First-principles data

| Compound | Space group | Case | Method | Result | measured |
|---|---|---|---|---|---|
| HfTiBN | R3m | neutral B-site vacancy ($\mathrm{V_{B}}$), 28-atom cell | DFT (PBEsol) | density of states N(E) averaged over approximately E$_F$ ± 0.4 eV 0.269 states/eV per atom | - |
| ordered W$_{0.5}$Mo$_{0.5}$TeS | - | sheet | SevenNet-l3i5 (machine-learned potential) | alloy formation energy referenced to the corresponding WMoTe$_4$ and WMoS$_4$ sheets 56.63 meV atom⁻¹ | - |
| LiNbO3-type LiTaO$_3$ | - | (11-20) surface, 7.8 Å film | DFT (LDA) | calculated min. direct gap 2.901 eV | bulk LiTaO3 (R3c): smallest direct gap = 4.9 eV (298 K) |
| ordered Ge$_{0.5}$Si$_{0.5}$O$_2$ | Pmn2$_1$ | (100) surface, 8.3 Å film | DFT (PBE) | VBM depth below vacuum 6.84 eV | - |